Calculated properties

Q: What does r2SCAN+rVV10 give for TiCp2Me2 adsorbed on α-cristobalite SiO2(101) with 4.9 single silanols per nm² (undissociated, 0.61 molecules/nm²)?
A: The sum of the net atomic Bader charges over the adsorbate is 0.02 e and the ΔE_vac on adsorption is -0.02 eV.

Task: estimate the RPBE//r2SCAN+rVV10 result for the removal of one surface atom as CH(g) on H-adsorbed diamond(100) (θ = 2.0 H/nm², clean starting surface: 2×1, symmetric dimers) (surface area of 1.01 nm² per cell) (remark: not checked against measurements; an upper bound; its electronic state is in doubt; r2SCAN+rVV10's magnetism here may be an artefact).
Answer: E_removal (easiest site found, any ligands from the surface) 9.73 eV

Task: estimate the r2SCAN molecular dynamics result for the recoil ejection of Al from the surface of pristine Al(111) (kick 25° from the outward normal at a random open azimuth to the Al atom, which has 9 Al-Al bonds to the surface and is outermost, 0.83 nm² cell at 0 K, one trajectory after a recoil of 5.38 eV).
Answer: Al kinetic energy perpendicular to the surface at 75.45 fs 1.51 eV, Al kinetic energy perpendicular to the surface at 92.78 fs 1.00 eV, Al kinetic energy perpendicular to the surface at 115.39 fs 0.65 eV and Al kinetic energy perpendicular to the surface at 140.2 fs 0.47 eV

Q: What does LAK give for fluorite-type PtGa2 (space group Fm-3m) (remark: not checked against measurements)?
A: The spin-summed Fermi surface area is 37.4 Å⁻², the mean Fermi velocity vF is 12.1 ×10⁵ m/s and the g(EF), electronic density of states per atom at the Fermi level is 0.350 states/(eV atom).

Q: What does DFT (r2SCAN) give for a Ga atom (bonded to 5 O; 3.88 Å from the defect) at an O vacancy holding two H (charge +2; as one H on metal and a hydroxyl; the missing O was bonded to 2 Ga and 2 Zn; nearest metals Ga at 1.8 Å, Zn at 2.2 Å, Ga at 2.3 Å, Zn at 2.5 Å and Ga at 3.2 Å) in amorphous Ga-Zn oxide (Ga:Zn = 5:1) (remark: such values missed their lab check; a learned potential made the glass)?
A: The ⁷¹Ga quadrupole coupling constant (C_Q) is 20.3 MHz and the ηQ is 0.24.

Q: What does scalar-relativistic ωB97M-V give for an isolated pair of neutral Ge and Pb atoms (lowest electronic state found, relative to the separate atoms) (remark: not checked against measurements; lacks spin-orbit coupling, which matters here)?
A: The pair potential V(r) at r = 1.1 Å is 136.6 eV, the pair potential V(r) at r = 1.2 Å is 86.11 eV, the pair potential V(r) at r = 1.3 Å is 54.76 eV, the pair potential V(r) at r = 1.4 Å is 34.89 eV, the pair potential V(r) at r = 1.5 Å is 22.08 eV and the pair potential V(r) at r = 1.6 Å is 13.71 eV.

Task: estimate the ωB97X-D3(BJ) result for gaseous IrMeCl2⁺ (quartet, cation of: dichloro(methyl)iridium) (remark: a ground state's spin is unsure).
Answer: Hirshfeld charge on Ir 0.63 e, Hirshfeld charge of the methyl ligand 0.20 e, partial charge per Cl atom (Hirshfeld) 0.09 e, Hirshfeld atomic spin population of iridium 2.11, Hirshfeld spin population of the methyl group 0.03 and Hirshfeld Nα − Nβ for each Cl atom 0.43

Q: What does PBEsol ΔSCF on r2SCAN+rVV10 geometries give for a surface Mo atom (bonded to H and 10 Mo; level with the adsorbate-free surface's top heavy atom; one of 3 alike) beside reacted HBr (split into Br (on Mo) and H (on Mo)) on bare Mo(110) surface (adsorbate coverage of 0.89 per nm²) (remark: other products may be lower)?
A: The BE(Mo 3d5/2) relative to the Fermi edge with single-line experimental calibration is 227.72 eV and the Mo 3d5/2 core-level shift with respect to the substrate line is -0.17 eV.

Task: estimate the DFT (PBEsol) result for interstitial As at the Σ5 (210)[001] symmetric tilt grain boundary in diamond-cubic Si (q = 0, areal solute density of 1 per 0.99 nm²) (remark: not checked against measurements).
Answer: segregation energy at the most stable site, relative to an interstitial site in bulk Si (negative = favorable segregation) -1.46 eV

Q: What does DFT (r2SCAN) give for F occupying the oxygen site in a-InGaZnO₄ cooled from the melt at 270 K/ps (charge -1, as a fluoride ion, with two electrons trapped near it, with F bonded to Zn at 1.97 Å, Zn at 2.07 Å, In at 2.19 Å) (remark: a learned potential made the glass; in a larger cell the conduction band may take its electrons)?
A: The harmonic frequency of the defect's highest localized mode with the host clamped is 412 cm-1 and the net atomic charge of that F from Bader analysis is -0.80 e.

Task: estimate the DFT (r2SCAN) result for an O atom (bonded to 3 In and 1 Ga; 3.37 Å from the defect) at an O vacancy (charge +2; the missing O was bonded to 3 In and 1 Ga; nearest metals In at 2.1 Å, In at 2.5 Å, In at 2.5 Å, Ga at 2.8 Å and Ga at 3.7 Å) in a-InGaZnO (In:Ga:Zn = 3:2:1) (remark: not checked against measurements; a learned potential made the glass; without the cell's charged background, about 0.2 eV higher per unit of positive charge; with the core hole its sign may differ).
Answer: ΔEB(O 1s, initial state) with respect to the pristine-film O average 0.17 eV and defect-induced initial-state shift in the O 1s binding energy of the same atom -0.25 eV

Task: estimate the DFT (r2SCAN) result for an In atom (bonded to 6 O; 3.90 Å from the defect) at an O vacancy holding two H (charge +2; as one H on metal and a hydroxyl; the missing O was bonded to 4 In and 1 Zn; nearest metals Zn at 2.0 Å, In at 2.3 Å, In at 2.6 Å, In at 2.7 Å and In at 2.8 Å) in amorphous In-Zn oxide (In:Zn = 5:1) (remark: not checked against measurements; a learned potential made the glass; without the cell's charged background, about 0.2 eV higher per unit of positive charge; with the core hole its sign may differ).
Answer: ΔEB(In 1s, initial state) with respect to the pristine-film In average -0.38 eV and defect-induced initial-state shift in the In 1s binding energy of the same atom 0.03 eV

Task: estimate the PBE0-D3(BJ)//ωB97X-D3(BJ) result for the gas-phase dissociative ionization e⁻ + MnS2 → MnS + S⁺ + 2 e⁻ (remark: not checked against measurements).
Answer: 0 K thermochemical threshold energy 13.33 eV

Q: What does DD-PBE0 on HSE06 geometries give for a defect pair of the N interstitial and a F atom occupying a C lattice site (Nᵢ–F(C)) in 4H-carborundum (4H polytype, charge +1, spin 1/2, on the hexagonal site of C, about Cs symmetry, nucleus: Si with 1 N at 1.78 Å and 3 C at 1.86 to 1.87 Å, 1.78 Å from the atom with the most spin) (remark: a lower, rearranged state exists; the isotropic part lacks core polarization)?
A: The isotropic hyperfine interaction with the ²⁹Si nucleus is 18.8 MHz and the axial component b of the ²⁹Si hyperfine tensor (A∥ = a + 2b) is 0.25 MHz.

Task: estimate the ωB97M-V//r2SCAN+rVV10 result for the reaction ZrCl2* + F* + HCl(g) → ZrCl3* + HF(g) at a top Zr atom (originally bonded to 6 F) on (1̄11) face of β-ZrF₄ (surface area of 1.80 nm² per cell) (remark: not checked against measurements; a state may be metastable).
Answer: ΔE_rxn for the ligand-uptake step 0.49 eV

Q: What does DFT (PBEsol) give for substitutional S on the Al site at the Σ5 (210)[001] symmetric tilt grain boundary in L1₂-ordered Al₃Sc (one impurity atom per 1.12 nm²) (remark: not checked against measurements)?
A: The solute segregation energy to the energetically preferred site from a substitutional site in bulk Al₃Sc (negative if bound) is -1.22 eV.